amorphous Ga38Sn33In29 oxide was studied in r2SCAN+rVV10 (remark: a learned potential made the glass), where its average Born effective charge of Ga equals 3.04 e, its average Born effective charge of In equals 3.30 e, its average Born effective charge of O equals -2.06 e and its average Born effective charge of Sn equals 3.99 e.

Within r2SCAN+rVV10, a-Al0.68Ba0.32O1.34 (remark: a learned potential made the glass) is found to have an average Born effective charge of Al of 2.53 e, an average Born effective charge of Ba of 2.61 e and an average Born effective charge of O of -1.91 e.